Task: estimate the optB88-vdW//rev-vdW-DF2 result for adsorbed CHCN on Co/Si-terminated CoSi2(110) (remark: the same calculation in rev-vdW-DF2 missed its lab check).
Answer: reaction energy to form it from the gases CH4, NH3 and H2 3.10 eV

Task: estimate the r2SCAN+rVV10 result for the Pt(001)/P4mm-BaTiO3(001)/Pt(001) junction in short circuit (17 cation planes thick, ending in TiO2, fcc Pt strained to fit the film, abrupt single-domain model, with Hf in place of all the outermost cations at its top interface, polarized toward the top interface, at the interface that the polarization points toward) (remark: not checked against measurements).
Answer: distance between the film's outermost cation plane and the first electrode plane 2.16 Å, out-of-plane buckling of the electrode's atomic layer adjacent to the film 0.00 Å, net Bader charge on the half of the electrode adjacent to the interface -1.99 e/nm², average atoms-in-molecules (AIM) charge q(O) of the film's outermost oxygen -1.24 e and furthest extent of the film's oxygen beyond its last cation layer towards the electrode -0.34 Å

Task: estimate the r2SCAN+rVV10 on r2SCAN geometries result for a single interstitial Co atom in a-Y2O3 (q = +2, midgap Fermi level, mean over the most stable site in each supercell) (remark: not checked against measurements; a learned potential made the glass; the glass settled further in some cells).
Answer: heat of solution relative to bulk Co 0.73 eV and solution energy with a gas-phase Co atom as reference -4.17 eV

Q: What does r2SCAN+rVV10 give for P21/c HfO2 with C substituting on 1.56% of anion sites, charge-balanced by O vacancies at 1.56% site concentration (σ = 0, Hf32CO62 supercell)?
A: The mean Hf charge state from Bader partitioning, positive for electron loss is 2.70 e, the mean O charge state from Bader partitioning, positive for electron loss is -1.36 e and the mean C charge state from Bader partitioning, positive for electron loss is -2.00 e.

Task: estimate the r²SCAN result for an In atom (neighbours O at 2.07, 2.10, 2.27, 2.39 and 2.44 Å; nearest metal Zn at 3.14 Å; 2.1 Å from the defect) with the most spin in its sphere at an O vacancy with one H 2.1 Å away (charge 0; as H on metal; the missing O was bonded to 2 In and 1 Zn; the metals nearest to the vacant site are In at 2.1 Å, In at 2.1 Å, Zn at 2.4 Å, Zn at 3.6 Å and Zn at 3.6 Å) in low-density non-crystalline InGaZnO4 (mass density 5.53 g/cm³) (remark: not checked against measurements; a learned potential made the glass; the structure isn't a minimum in HSE06; it may ionize in a larger cell; this method's Ga and In couplings were 30 to 70% too small in two measured radicals; the isotropic part lacks core polarization; this form is never the stable one in HSE06).
Answer: Fermi contact term for ¹¹⁵In 3338 MHz, smallest-magnitude eigenvalue of the In-115 hyperfine matrix 3276 MHz, principal value of A(¹¹⁵In) with the second-largest magnitude 3280 MHz and ¹¹⁵In hyperfine coupling tensor principal component (largest in magnitude) 3460 MHz

Q: What does PBEsol ΔSCF on r2SCAN+rVV10 geometries give for a Ru atom (in CHO2Ru; bonded to 2 O, and to 2 O of the surface) of the adsorbed product of the step O-Ru(C5H5)* + HCOOH → O-Ru(O2CH)* + CpH (earlier: RuCp2 binds at O-H and loses Cp as CpH) on (101) surface of α-cristobalite SiO2 with a single-silanol density of 4.9 nm⁻² (adsorbate coverage of 0.61 per nm²) (remark: not checked against measurements; the product may have lower forms; about the mean of a spin-split line; less sure for a transition metal in a compound)?
A: The core-level Ru 3d5/2 binding-energy shift (relative to Ru bonded to 10 C in gaseous RuCp2) is 1.55 eV.

Task: estimate the PBEsol ΔSCF on r2SCAN+rVV10 geometries result for a C atom (bonded to 2 O and C) of intact adsorbed EtCOOH on adsorbate-free Ge(100) with buckled Ge-Ge dimers in a p(2×2) arrangement (adsorbate coverage of 0.78 per nm²) (remark: less sure, as electrons probably drifted into a level that the hole pulls down).
Answer: EB(C 1s) (adsorbate-free surface E_vac = 0, calibrated to one experimental line) 292.94 eV

Q: What does r2SCAN ΔSCF give for a Cl-on-Te substitution in CdTe (charge +1, atom: Cd with 3 Te at 2.80 Å and 1 Cl at 2.95 Å, 3.0 Å from the defect) (remark: such values missed their lab check, which had only other elements)?
A: The binding-energy shift of the Cd 3d photoemission peak from its position in the defect-free material is 0.58 eV, the initial-state Cd 3d binding-energy shift with respect to the pristine crystal is 0.47 eV and the ΔEB(Cd 3d) due to final-state effects (vs. the pristine host) is 0.11 eV.

Q: What does r²SCAN give for Ta on W's site in WN (Pm-3m) (rich limits set by the pure elements or spontaneous vacancies, ignoring other compounds) (remark: not checked against measurements)?
A: The Ta impurity formation energy in the W-rich limit, referenced to bulk Ta is -1.09 eV and the Ta impurity formation energy in the N-rich limit, referenced to bulk Ta is -2.05 eV.

Q: What does DD-PBE0 on r2SCAN geometries give for a single interstitial Zn atom in a-La2Si2O7 (midgap Fermi level) (remark: not checked against measurements; a learned potential made the glass)?
A: The most stable charge state is 2 e.

Q: What does r2SCAN-D4/SMD//B3LYP-D4 with no outer waters give for the aqueous equilibrium [Pd(SO4)(H2O)3] + SO4²⁻ ⇌ [Pd(SO4)2(H2O)2]²⁻ + H2O (ligand, in any protonation state: sulfate) (remark: the same calculation in ωB97M-V/SMD missed its lab check; the method's mean absolute error on like measurements is 10.1 log units)?
A: The log10 K_assoc at T = 25 °C is 11.6.

Task: estimate the RPBE//rev-vdW-DF2 result for the reaction Ru(acac)3* → Ru(acac)2* + acac* on Ru(0001) precovered with 5.7 NH per nm² (1.59 nm² cell, acac: acetylacetonate) (remark: the barrier may be far too high, as the path may not begin at the reactant's lowest pose; any barrier to entering the layer is left out; DFT didn't follow the whole path).
Answer: Ea,app (from the gas-phase reactant) 3.49 eV